{"compound": "BiGeSbTe4", "space_group": "R3m", "system": "(0001)-plane biaxial strain: -1%", "method": "rev-vdW-DF2", "energy relative to the unstrained cell [meV/atom]": 1.407, "mean in-plane stress, positive in tension [GPa]": -0.698}
{"compound": "Ag7LiO4", "space_group": "C2/m", "system": "(100)-plane biaxial strain: +3%", "method": "SevenNet-l3i5+D3(BJ) (machine-learned potential)", "remark": "doubtful: it relaxed to a cell whose proportions differ from the given one's by over 8%", "energy relative to the unstrained cell [meV/atom]": 3.243, "mean in-plane stress, positive in tension [GPa]": 1.235}
{"compound": "GaIn3P4", "space_group": "R3m", "system": "-1% uniaxial deformation along [0001]", "method": "PET-OMat-S (machine-learned potential)", "energy relative to the unstrained cell [meV/atom]": 0.858, "uniaxial stress, positive in tension [GPa]": -1.111}
{"compound": "CGe4Sn3", "space_group": "P3m1", "system": "(10-10)-plane biaxial strain: -0.75%", "method": "SevenNet-0 (machine-learned potential)", "energy relative to the unstrained cell [meV/atom]": 0.336, "mean in-plane stress, positive in tension [GPa]": -0.407}
{"compound": "D022 Mn3Ga", "space_group": "I4/mmm", "system": "+1% uniaxial strain along [100]", "method": "PET-OMat-S (machine-learned potential)", "energy relative to the unstrained cell [meV/atom]": 0.093, "uniaxial stress, positive in tension [GPa]": 0.093}
{"compound": "MgO4SiZn", "space_group": "I2_12_12_1", "system": "+1.5% uniaxial deformation along [010]", "method": "DFT (PBEsol)", "energy relative to the unstrained cell [meV/atom]": 0.279, "uniaxial stress, positive in tension [GPa]": 0.687}
{"compound": "BaGd", "space_group": "Pm-3m", "system": "+2% biaxial strain in the (001) plane", "method": "SevenNet-0 (machine-learned potential)", "energy relative to the unstrained cell [meV/atom]": -3.519, "mean in-plane stress, positive in tension [GPa]": -0.460}
{"compound": "GeO4Sn", "space_group": "Cmmm", "system": "(001)-plane biaxial strain: +2%", "method": "DFT (PBE)", "energy relative to the unstrained cell [meV/atom]": 7.889, "mean in-plane stress, positive in tension [GPa]": 5.453}
{"compound": "C2Mo3V", "space_group": "Pc", "system": "(001)-plane biaxial strain: +1%", "method": "PET-OMAD-S (machine-learned potential)", "energy relative to the unstrained cell [meV/atom]": 3.517, "mean in-plane stress, positive in tension [GPa]": 4.656}
{"compound": "AlSb", "system": "-3% uniaxial deformation along [001]", "method": "SevenNet-0 (machine-learned potential)", "energy relative to the unstrained cell [meV/atom]": 3.240, "uniaxial stress, positive in tension [GPa]": -1.101}
{"compound": "hexagonal CdSe", "system": "+3% uniaxial deformation along [0001], cell otherwise fixed", "method": "PET-OMAD-S+D3(BJ) (machine-learned potential)", "energy relative to the unstrained cell [meV/atom]": 6.492, "uniaxial stress, positive in tension [GPa]": 2.515}
{"compound": "As3In5N2", "space_group": "C2", "system": "(001)-plane biaxial strain: -1.5%", "method": "LAK", "energy relative to the unstrained cell [meV/atom]": 4.642, "mean in-plane stress, positive in tension [GPa]": -1.928}
{"compound": "AlGaP2", "space_group": "R3m", "system": "-1.5% uniaxial deformation along [1-100]", "method": "PET-OMAD-S (machine-learned potential)", "energy relative to the unstrained cell [meV/atom]": 1.685, "uniaxial stress, positive in tension [GPa]": -1.755}
{"compound": "AlIn5N6", "space_group": "Cm", "system": "+1.5% uniaxial deformation along [100]", "method": "DFT-LDA", "energy relative to the unstrained cell [meV/atom]": 1.615, "uniaxial stress, positive in tension [GPa]": 2.418}
{"compound": "AgCo", "space_group": "P-6m2", "system": "-2% uniaxial deformation along [11-20]", "method": "EAM (force field)", "energy relative to the unstrained cell [meV/atom]": 2.733, "uniaxial stress, positive in tension [GPa]": -3.140}
{"compound": "InLiO", "space_group": "P4/mmm", "system": "-2.25% biaxial strain in the (001) plane", "method": "SevenNet-l3i5 (machine-learned potential)", "energy relative to the unstrained cell [meV/atom]": 8.519, "mean in-plane stress, positive in tension [GPa]": -4.694}
{"compound": "Sn6C5", "space_group": "C2/m", "system": "+6.75% shear strain between [010] and [001]", "method": "PET-OMat-S (machine-learned potential)", "energy relative to the unstrained cell [meV/atom]": 14.37, "shear stress [GPa]": 4.356}
{"compound": "Hf2Ti3N5", "space_group": "R-3m", "system": "+2% biaxial strain in the (0001) plane", "method": "CHGNet 0.3.0 (machine-learned potential)", "energy relative to the unstrained cell [meV/atom]": 6.094, "mean in-plane stress, positive in tension [GPa]": 4.629}
{"compound": "Hf2Se8TaZr", "system": "freestanding sheet, uniaxially strained in-plane by +1%, normal to a shortest lattice vector, remaining dimensions unchanged", "method": "PET-OMat-S (machine-learned potential)", "energy relative to the unstrained cell [meV/atom]": 0.818, "uniaxial stress, positive in tension [N/m]": 0.650}
{"compound": "AlGaIn2O6", "space_group": "P-6m2", "system": "(0001)-plane biaxial strain: +1%", "method": "DFT (r2SCAN)", "energy relative to the unstrained cell [meV/atom]": 2.143, "mean in-plane stress, positive in tension [GPa]": 3.105}
{"compound": "Cd3SSeTe", "space_group": "P3m1", "system": "(11-20)-plane biaxial strain: -1%", "method": "DFT (PBEsol)", "energy relative to the unstrained cell [meV/atom]": 1.460, "mean in-plane stress, positive in tension [GPa]": -0.720}
{"compound": "GeSc2Se2Te2", "space_group": "I-4m2", "system": "-3.6% biaxial strain in the (001) plane", "method": "PET-OMat-S (machine-learned potential)", "energy relative to the unstrained cell [meV/atom]": 34.11, "mean in-plane stress, positive in tension [GPa]": -6.291}
{"compound": "Ba3Si8Sr", "space_group": "R32", "system": "(11-20)-plane biaxial strain: -1.6%", "method": "DFT (PBEsol)", "energy relative to the unstrained cell [meV/atom]": 5.265, "mean in-plane stress, positive in tension [GPa]": -2.194}
{"compound": "rock-salt PbSe", "space_group": "Fm-3m", "system": "-1% uniaxial deformation along [111]", "method": "PET-OMAD-S (machine-learned potential)", "energy relative to the unstrained cell [meV/atom]": 0.247, "uniaxial stress, positive in tension [GPa]": -0.272}
{"compound": "GeSbScTe4", "space_group": "Cmme", "system": "(001)-plane biaxial strain: -0.8%", "method": "DFT-LDA", "energy relative to the unstrained cell [meV/atom]": 1.045, "mean in-plane stress, positive in tension [GPa]": -0.741}
{"compound": "GaInO3", "space_group": "Cm", "system": "(010)-plane biaxial strain: -0.8%", "method": "DFT (PBEsol)", "energy relative to the unstrained cell [meV/atom]": 1.192, "mean in-plane stress, positive in tension [GPa]": -1.976}
{"compound": "AgB4Rh3", "space_group": "Pmm2", "system": "+1.5% uniaxial deformation along [001]", "method": "PET-OMAD-S (machine-learned potential)", "remark": "doubtful: it relaxed to a cell whose proportions differ from the given one's by over 8%", "energy relative to the unstrained cell [meV/atom]": 1.539, "uniaxial stress, positive in tension [GPa]": 3.018}
{"compound": "CuPt-ordered AlAs2Ga", "system": "(0001)-plane biaxial strain: +1%", "method": "GFN1-xTB (tight binding)", "energy relative to the unstrained cell [meV/atom]": 1.696, "mean in-plane stress, positive in tension [GPa]": 1.171}
{"compound": "HfTi3O8", "space_group": "Cm", "system": "+2.25% shear strain between [100] and [010]", "method": "GFN1-xTB (tight binding)", "energy relative to the unstrained cell [meV/atom]": 0.587, "shear stress [GPa]": 0.787}
{"compound": "MoSSe", "system": "sheet, +2.4% uniaxial strain along a shortest lattice vector", "method": "PET-OMAD-S (machine-learned potential)", "energy relative to the unstrained cell [meV/atom]": 5.770, "uniaxial stress, positive in tension [N/m]": 2.604}
{"compound": "Cd2Zn3S3Se2", "space_group": "R3m", "system": "-1.6% biaxial strain in the (0001) plane", "method": "Stillinger-Weber (force field)", "energy relative to the unstrained cell [meV/atom]": 5.081, "mean in-plane stress, positive in tension [GPa]": -2.233}
{"compound": "BaSrMgReO6", "space_group": "F-43m", "system": "+1.5% uniaxial strain along [001]", "method": "PET-OMat-S (machine-learned potential)", "energy relative to the unstrained cell [meV/atom]": 1.321, "uniaxial stress, positive in tension [GPa]": 2.085}